| Compound | Symmetry | Functional | Result | expt. |
|---|---|---|---|---|
| Ce4Cu4O4TeS3 | I4mm | SevenNet-0 (machine-learned potential) | arithmetic mean of the Voigt and Reuss shear moduli 28.66 GPa; aggregate Young's modulus Y (VRH) 76.36 GPa; frequency of the highest optical mode at Γ in the computed cell 425.9 1/cm; mixing energy relative to CeCuOTe and CeCuOS in the P4/nmm structure 4.102 meV/atom; Poisson's ratio (Voigt–Reuss–Hill average) 0.332; longitudinal sound velocity vl (polycrystalline) 4.099 km s⁻¹ | - |
| SnSiO4 | C2221 | MACE-MPA-0 (machine-learned potential) | arithmetic mean of the Voigt and Reuss shear moduli 19.84 GPa; aggregate Young's modulus Y (VRH) 44.30 GPa; Poisson's ratio (Voigt–Reuss–Hill average) 0.116; longitudinal sound velocity vl (polycrystalline) 3.748 km s⁻¹; transverse elastic wave velocity in the polycrystal 2.470 km s⁻¹; elastic Debye temperature θD 307.5 K | - |
| Hg2Zn3Se3Te2 | R3m | PBEsol | arithmetic mean of the Voigt and Reuss shear moduli 18.94 GPa; aggregate Young's modulus Y (VRH) 50.64 GPa; c11 78.71 GPa; c12 37.50 GPa; c13 35.22 GPa; c33 93.14 GPa | - |
| LaYO3 | C2/m | HISS | arithmetic mean of the Voigt and Reuss shear moduli 49.85 GPa; aggregate Young's modulus Y (VRH) 133.4 GPa; mixing energy relative to La2O3 and Y2O3 in the P-3m1 structure 30.47 meV/atom; Poisson's ratio (Voigt–Reuss–Hill average) 0.339; longitudinal sound velocity vl (polycrystalline) 5.766 km s⁻¹; transverse elastic wave velocity in the polycrystal 2.849 km s⁻¹ | - |
| AlSiO3 | P-31m | HSE06 | arithmetic mean of the Voigt and Reuss shear moduli 97.56 GPa; aggregate Young's modulus Y (VRH) 245.2 GPa; c11 387.1 GPa; c12 102.1 GPa; c13 76.30 GPa; c33 259.2 GPa | - |
| GeSe2 | Fdd2 | PBEsol | arithmetic mean of the Voigt and Reuss shear moduli 11.27 GPa; aggregate Young's modulus Y (VRH) 28.11 GPa; Poisson's ratio (Voigt–Reuss–Hill average) 0.248; longitudinal sound velocity vl (polycrystalline) 2.651 km s⁻¹; transverse elastic wave velocity in the polycrystal 1.536 km s⁻¹; elastic Debye temperature θD 169.7 K | GeSe2 (amorphous): shear modulus 11 GPa, Young's modulus 27.5 GPa |
| ZrTi7O4 | P3m1 | SevenNet-l3i5 (machine-learned potential) | arithmetic mean of the Voigt and Reuss shear moduli 90.88 GPa; aggregate Young's modulus Y (VRH) 235.0 GPa; frequency of the highest optical mode at Γ in the computed cell 463.5 1/cm; mixing energy relative to Ti2O and Zr2O in the P-3m1 structure 0.030 meV/atom; Poisson's ratio (Voigt–Reuss–Hill average) 0.293; longitudinal sound velocity vl (polycrystalline) 7.624 km s⁻¹ | - |
| Co3Ga2Ge2 | Immm | SevenNet-l3i5 (machine-learned potential) | arithmetic mean of the Voigt and Reuss shear moduli 41.61 GPa; aggregate Young's modulus Y (VRH) 113.2 GPa; Poisson's ratio (Voigt–Reuss–Hill average) 0.360 | - |
| In3PAs2 | Imm2 | PBEsol | arithmetic mean of the Voigt and Reuss shear moduli 28.19 GPa; aggregate Young's modulus Y (VRH) 72.94 GPa; Poisson's ratio (Voigt–Reuss–Hill average) 0.294; theoretical Vickers hardness (Hv, empirical model) 4.256 GPa; longitudinal sound velocity vl (polycrystalline) 4.255 km s⁻¹; transverse elastic wave velocity in the polycrystal 2.299 km s⁻¹ | - |
| Na2Li2IrO4 | C2/m | PBEsol | arithmetic mean of the Voigt and Reuss shear moduli 40.17 GPa; aggregate Young's modulus Y (VRH) 102.2 GPa; largest on-site spin moment 0.518 Bohr magnetons; Poisson's ratio (Voigt–Reuss–Hill average) 0.272; longitudinal sound velocity vl (polycrystalline) 4.953 km s⁻¹; transverse elastic wave velocity in the polycrystal 2.773 km s⁻¹ | - |
| Mn4NiAuN2 | P-6m2 | SevenNet-0 (machine-learned potential) | arithmetic mean of the Voigt and Reuss shear moduli 35.74 GPa; aggregate Young's modulus Y (VRH) 97.59 GPa; c11 199.0 GPa; c12 112.3 GPa; c13 93.79 GPa; c33 128.6 GPa | - |
| BeCdSe2 | Pmn21 | PET-MAD-S 1.6 (machine-learned potential) | arithmetic mean of the Voigt and Reuss shear moduli 28.94 GPa; aggregate Young's modulus Y (VRH) 74.38 GPa; Poisson's ratio (Voigt–Reuss–Hill average) 0.285; longitudinal sound velocity vl (polycrystalline) 4.298 km s⁻¹; transverse elastic wave velocity in the polycrystal 2.356 km s⁻¹; elastic Debye temperature θD 278.1 K | - |